Calculated properties

SiGe3As4O2 (space group P1, triclinic) by HSE06 (remark: doubtful: it includes the strain energy of another functional's geometry) => energy of mixing from Si2As2O and Ge2As2O in the Cmc21 structure -3.364 meV/atom
SiGeAs2O (space group P21, monoclinic) by HSE06 (remark: doubtful: it includes the strain energy of another functional's geometry) => energy of mixing from Si2As2O and Ge2As2O in the Cmc21 structure -8.125 meV/atom